CsCrTe2 (R3m), +1% biaxial strain in the (0001) plane | WC | electron band mass: 0.33 mₑ
Pb3S2Se (C2/c) | PBEsol | E$_{form}$: -0.54 eV per atom
ordered Hg$_{0.4}$Mg$_{0.6}$S$_{0.8}$Se$_{0.2}$ (R3m, rhombohedral) | PBEsol | E$_{form}$: -0.88 eV per atom
NbSn$_{2}$PtS$_{8}$ (P2/m, monoclinic) | r2SCAN+rVV10 | ρ: 5.044 g cm⁻³ | average distance from each atom to its closest neighbor: 2.494 angstrom | lattice constant a: 6.210 angstrom | unit-cell parameter b: 3.587 angstrom | c-axis lattice parameter: 11.55 angstrom | β angle of the conventional unit cell: 90.06 deg